r2SCAN+rVV10 predicts that the etch step Cl2(g) → Cl (on a further Ge) + Cl (on a further Ge), with the surface's Ge-Ge and Ge-Ge parted, and Ge-H formed (the first reaction of Cl2 near the Ge-Ge back bond of (*Ge)2GeCl2; once the site has reacted with 1 HCl) on Ge(111), with one H on each top Ge atom (1.25 nm² cell) (remark: this method missed its lab check on barriers; a lower path may exist; another bond may react more easily) has an activation energy from the adsorbed state of 0.58 eV, an ETS (relative to separated reactants) of 0.27 eV, a back-reaction barrier of 1.25 eV and an overall energy barrier (largest rise from any state to a later one) of 0.58 eV.

HSE06-D3(BJ)//r2SCAN+rVV10 gives the etch step (*NH)SiF(CH3)2 + HF(g) → *NH2 + SiF2(CH3)2(g) (HF breaking the last Si-N back bond) on SiO2(101) surface in the α-cristobalite phase with a silanol number of 4.9 OH/nm² (single silanols) (1.63 nm² cell) (remark: r2SCAN+rVV10 missed its lab check on barriers) an activation energy from the adsorbed state of 0.63 eV, an ETS (relative to separated reactants) of 0.29 eV and a reverse barrier from the adsorbed products of 1.23 eV.

RPBE//r2SCAN+rVV10 gives the etch step (*N)3Si(NH2) + HF(g) → (*N)2SiF(NH2) + *NH (HF breaking the Si-N back bond) on amorphous Si3N4 with 4.3 NH2 and 4.3 NH per nm² (at the Si that starts bonded to N at 1.73, N at 1.73, N at 1.79 and N at 1.79 Å, whose 1.79 Å bond breaks, 1.16 nm² cell) (remark: r2SCAN+rVV10 missed its lab check on barriers; a higher saddle may lie on the way; its edge-sharing tetrahedra may be unusually reactive; one patch of a glass that a learned potential made; one site of one small amorphous model; the surface is metastable, as it has a lower form) an activation energy from the adsorbed state of 1.05 eV and an ETS (relative to separated reactants) of 0.41 eV.

rev-vdW-DF2//r2SCAN+rVV10 predicts that the reaction O-H* + AlMe2(OiPr) → O-AlMe(OiPr)* + CH4 (first ligand exchange) on hydroxylated m-ZrO2(-111) (4.5 bridging OH nm⁻²) (1.33 nm² cell) (remark: r2SCAN+rVV10 missed its lab check on barriers) has an activation energy from the adsorbed state of 0.61 eV, an energy of the transition state with respect to the infinitely separated reactants of -2.14 eV and a reverse barrier from the adsorbed products of 1.67 eV.

rev-vdW-DF2//r2SCAN+rVV10 gives the reaction Si-H* + BEt3 → Si-BEt2* + C2H6 (ligand exchange on a hydrogen-ended surface) on hydrogen-passivated Si(100)-2×1 surface with one H bonded to each dimer Si atom (1.18 nm² cell) (remark: not checked against measurements) an activation energy from the adsorbed state of 0.85 eV, an energy of the transition state with respect to the infinitely separated reactants of 0.34 eV, a reverse barrier from the adsorbed products of 0.87 eV and an overall Ea (max. rise from any state to a later state, incl. desorption) of 0.85 eV.

rev-vdW-DF2//r2SCAN+rVV10 predicts that the reaction NH3 → NH2* + H* (dissociative adsorption) on uncovered RuO2(110) surface (1.18 nm² cell) (remark: r2SCAN+rVV10 missed its lab check on barriers; its electronic state is in doubt; r2SCAN+rVV10's magnetism here may be an artefact) has an activation energy from the adsorbed state of 0.56 eV, a TS energy vs. separated reactants of -1.25 eV and a reverse barrier height Eb,rev of 0.02 eV.

r2SCAN+rVV10 predicts that the reaction PH3(g) → PH2* + H* (dissociative adsorption; PH2 goes to the Ga atom and H to the As atom) at two bonded surface atoms (bare Ga and bare As) on clean GaAs(110), strained by +3.0% in its plane (1.44 nm² cell) (remark: this method missed its lab check on barriers) has an activation energy from the adsorbed state of 1.28 eV, a TS energy vs. separated reactants of 0.45 eV and a reverse barrier height Eb,rev of 1.09 eV.

RPBE//r2SCAN+rVV10 predicts that the reaction O-H* + SiH(NMe2)3 → O-SiH(NMe2)2* + HNMe2 (first ligand exchange) on α-Al2O3(0001), chlorinated, 5.1 terminal Cl plus 5.1 bridging OH per nm² (1.37 nm² cell) (remark: r2SCAN+rVV10 missed its lab check on barriers) has a ΔE‡ (from an intermediate) of 4.81 eV, a TS energy vs. separated reactants of 4.04 eV and a reverse barrier height with respect to an intermediate of 3.03 eV.

HSE06-D3(BJ)//r2SCAN+rVV10 gives the reaction NH3(g) + CH3* → NH2* + CH4(g) (exchange with a surface group; the molecule's H atom bonds to the surface group's C atom, and the rest of the molecule stays on the surface) at a surface Ga atom on otherwise clean GaN(10-10) with one Al atom in the nearest like top site that isn't bonded to the site (a neighbouring N bears H, 1.32 nm² cell) (remark: not checked against measurements) an activation energy from the adsorbed state of 1.63 eV, a TS energy vs. separated reactants of -0.39 eV and a reverse barrier from the adsorbed products of 0.24 eV.

rev-vdW-DF2//r2SCAN+rVV10 predicts that the etch step (*C)3CF + HF(g) → (*C)2CF2 + *CH (HF breaking the C-C back bond) on diamond(111), with one F on each top C atom (0.88 nm² cell) (remark: r2SCAN+rVV10 missed its lab check on barriers) has an activation energy from the adsorbed state of 9.81 eV, an ETS (relative to separated reactants) of 9.72 eV, a back-reaction barrier of 1.67 eV and an overall energy barrier (largest rise from any state to a later one) of 9.81 eV.

rev-vdW-DF2 on r2SCAN+rVV10 geometries gives the reaction Hf-O + HBr → Hf-Br + H-O of one molecule with one Hf-O bond in Hf2Si2O5N2 in the amorphous state (at the bond with the lowest transition state found) (remark: barely checked against measurements; a learned potential made the glass; probably about 0.2 eV too low, to judge by coupled cluster on molecules; the search is unsure in glasses with a metal; the molecule may have easier ways to react; the attacked bond doesn't fully break) an E_act with respect to the molecule's most favorable state next to the bond of 0.14 eV.

r2SCAN+rVV10 predicts that the reaction O-H* + SiCl4 → O-SiCl3* + HCl (first ligand exchange) on hydroxylated monoclinic HfO2(-111), with 2.3 terminal OH, 2.3 bridging OH and 2.3 H2O per nm² (1.31 nm² cell) (remark: this method missed its lab check on barriers; a higher saddle may lie on the way; other bonds change too; the saddle covers only part of the step) has an activation energy from the adsorbed state of 0.79 eV, an energy of the transition state with respect to the infinitely separated reactants of -0.22 eV and an overall Ea (max. rise from any state to a later state, incl. desorption) of 1.59 eV.